Computed values

With r2SCAN meta-GGA, we obtain for CaNi4Zn in P-6m2, No. 187 a computed energy gap of 0.0 eV.

With HSE06 hybrid DFT, we obtain for CuN3 in I41/amd a computed energy gap of 2.0 eV. As measured, CuN3 (I41/a) has a band gap of 4.17 eV.

With HSE06 hybrid DFT, we obtain for CsAg2(SeO3)2 in P-1, No. 2 a computed energy gap of 0.8 eV.

With HSE06 hybrid DFT, we obtain for RaSrPb2O6 in Pmc21 a computed energy gap of 0.9 eV.

Calculations on K3LaSi2O7 in P63/mmc, No. 194 with r2SCAN meta-GGA yield a computed energy gap of 4.1 eV.

Calculations on TlSnAsF6 in P3, No. 143 with HSE06 hybrid DFT yield a computed energy gap of 4.3 eV.

Calculations on Co2Rh3Ir3 in Immm, No. 71 with HSE06 hybrid DFT yield a computed energy gap of 0.0 eV.

Calculations on ZnSn(SO4)3 in R3c, No. 161 with r2SCAN meta-GGA yield a computed energy gap of 3.4 eV.

Calculations on CuAsO4 in C2/m with HSE06 hybrid DFT yield a computed energy gap of 2.2 eV.

Calculations on C5H4INO in Pna21, No. 33 with HSE06 hybrid DFT yield a computed energy gap of 4.3 eV.

With HSE06 hybrid DFT, we obtain for Pb2Pm2O7 in Fd-3m, No. 227 (remark: 4f levels left out) a computed energy gap of 2.2 eV.

Calculations on K2NaBiF6 in P21/c, No. 14 with HSE06 hybrid DFT yield a computed energy gap of 6.4 eV.